First-principles data

## In₂CuSc₃ (space group P4/mmm)
HSE12 results
density of states within about 0.4 eV of the Fermi level: 0.403 states/eV per atom
spin polarisation near the Fermi level: 11.99 %
largest spin moment on one atom: 0.327 μB

## GaCu₂Mg (space group P4/mmm)
SCAN results
remark: doubtful: it relaxed to a cell whose proportions differ from the given one's by over 8%
density of states within about 0.2 eV of the Fermi level: 0.263 states/eV per atom
mean Fermi velocity: 11.03 10⁵ m/s

## ZnAuBa₄ (space group P4/mmm), keeping the Ba₄CuZn lattice
DFT-PBEsol results
lowest optical phonon at the zone centre (negative if imaginary): 21.83 cm⁻¹

## ScCaSb (space group P4/nmm)
DFT-PBEsol results
density of states within about 0.2 eV of the Fermi level: 1.110 states/eV per atom
shear modulus (Hill average): 32.18 GPa
Young's modulus (Hill average): 80.08 GPa
elastic constant C11: 88.56 GPa
elastic constant C12: 31.80 GPa
elastic constant C13: 32.28 GPa

## TaAl (space group Cmcm)
DFT-HSE06 results
remark: without LO-TO splitting
highest zone-center phonon frequency: 399 cm⁻¹

## Sn₂TiHfC₄ (space group P3m1)
MS0 results
calculated smallest direct gap: 1.573 eV

## YRb₃Cl₆ (space group R-3)
DFT (LDA) results
remark: doubtful
hole mass (harmonic mean over directions): 3.838 m_e

## Mn₂Sr₂OTe₂F₂ (space group I4/mmm)
r2SCAN+rVV10 results
volume: 19.9 Å³ per atom